First-principles data

With HSE03, we obtain for cesium lanthanum indium iodide (CsLaIn2I6) (#146) (+1.6% biaxial strain in (0001), no Poisson relaxation) a calculated electronic band gap of 2.99 eV.
Calculations on NaLiH6PtO6 (P3) with HSE06+D3 yield a calculated electronic band gap of 4.57 eV.
With HSE06, we obtain for La2NiP2 (I4/mmm) (-1.5% biaxial strain in the (100) plane) a calculated electronic band gap of 0.00 eV.
Calculations on ScTiIr2 (Cmmm) with HSE06 yield a calculated electronic band gap of 0.00 eV.